Simulation summary

Crystal, Method, Result
oxygen adsorbed on a single atomic layer of rhenium over osmium on platinum (111) subjected to +2% strain, "BEEF-vdW (VASP, free layers: 3, k points: 12, layers: 6)", E_ads(O) at 1/4 ML -3.57 eV; ΔWF at 1/4 ML coverage -0.02 eV
"C-segregated Σ3(112) W GB (2-fold cell, interstitial site 1)", "r²SCAN (our DFT code, on a learned potential's structure, coarse mesh)", GB segregation energy E_seg per defect -1.80 eV
"Si⁴⁺→O→Al hop of S in -2.1%-strained, Al-substituted a-SiO2 (Al on Si⁴⁺ site, charge state q = -1, model B, across no. 1, θ(Si–O–Si) = 114°)", "r²SCAN (VASP, relaxed, arrangements: 3)", hop reaction energy (E_FS − E_IS) -0.290 eV
O-covered Rh(111) prepared by dosing 300 L of O2 at 600 K, r²SCAN (VASP), E_ads of the last O atoms -1.06 eV; average oxygen chemisorption energy -1.78 eV